crystal	system	theory	remark	dopant or impurity segregation energy, bulk Rh substitutional site as zero (negative if trapped) [eV]
grain-boundary Zn in fcc Rh, S11 (113)[1$\bar{1}$0] symmetric tilt boundary	Rh-site substitution, d = 2.3 Å from the GB plane, GB area per solute 0.84 nm²	r2SCAN	this method missed its lab check	0.03
Si at the Rh(111)/TiN(111) coincidence interface with N-terminated TiN	solute on an Rh site, 1.0 Å from the interface, 1.00 nm²/solute, 16:13 matched surface cells, rotated 13.9°, TiN strained by -0.4%/-0.4%	r2SCAN	not checked against measurements; an idealized interface, with no sites tried inside the TiN	-0.10
Cl at the Rh(111)/TaN(0001) coincidence interface with Ta-terminated WC-type TaN	solute occupying the most open Rh site, one per 1.00 nm², surface cells matched 16:13, rotated by 13.9°, TaN strained 1.5% and 1.5%	r2SCAN	not checked against measurements; an idealized interface, with no sites tried inside the TaN	-0.37
P at the coincidence interface of Rh(111) with Al-terminated α-Al2O3(0001)	substituting on the most compressed Rh site, one solute atom per 0.75 nm², matched at 3:1 surface cells, rotated by 30°, Al2O3 strained by -2.2% and -2.2%	r2SCAN	not checked against measurements; an idealized interface, with no sites tried inside the Al2O3; the cell's two interfaces act on each other across the thin layer; the host has moments that may be an artifact	-0.85